{"formula": "a-In-Zn-O (cation ratio In:Zn = 1:1)", "case": "O atom (bonded to 2 In and 2 Zn; 2.98 Å from the defect) at an O vacancy (charge +2; the missing O was bonded to 2 In and 2 Zn; nearest metals In at 2.1 Å, In at 2.2 Å, Zn at 2.4 Å, Zn at 2.7 Å and Zn at 3.3 Å)", "xc": "LAK on r2SCAN geometries", "remark": "such values missed their lab check; a learned potential made the glass", "¹⁷O quadrupole coupling C_Q (eQV_zz/h) [MHz]": 2.03}
{"formula": "bare Ru(0001)", "case": "band of the symmetric C-H stretch of CH3 bonded to C (2 modes per cell) at the reacting site before the step ZnEt* → Zn* + Et* (earlier: ZnEt2 dissociates at its bond to Et), 1.0 nm² cell", "xc": "GGA-PBEsol", "bond length averaged over the stretching bonds [angstrom]": 1.106}